{"formula": "threefold-coordinated Si with back bonds to one Ge, one O and one Si near the interface of HfO2/SiO2 on Si-strained Si0.5Ge0.5(001)", "case": "0.4 Å into the Si0.5Ge0.5 from interface 4, the lower (001) face of Si0.5Ge0.5 against SiO2, total charge 0, reaction: among the atoms of Si• + HF, a step that breaks Hf-F and forms Si-F", "xc": "HISS", "remark": "one path at one site in one model; the reactants have a lower arrangement; not checked against measurements", "energy of the reaction-path starting point relative to the neutral dangling bond and HF at infinite separation [eV]": -1.96}